Computed values

one Y interstitial in porous carbon-doped oxide (SiCOH) with a methyl-to-Si ratio of 2/3, charge state +1, averaged over cells / r²SCAN (remark: the glass is a bond-switching model) / Bader charge of Y (at the start of migration) 2.28 e / net spin moment (at the start of migration) 0.0 μB / distance from Y to its nearest atom (at the start of migration) 2.04 Å / strain energy of the glass (at the start of migration) 10.27 eV
monoclinic HfO2 in #14, defect pair of a substitutional titanium impurity at the hafnium site and a substitutional silicon impurity at the hafnium site, charge -1, spin 1/2, about C1 symmetry, nucleus: Hf with 7 O at 2.06 to 2.24 Å, 3.34 Å from the atom with the most spin / r²SCAN on HSE06 geometries / net spin on the atom (in its Voronoi cell) 0.003 electrons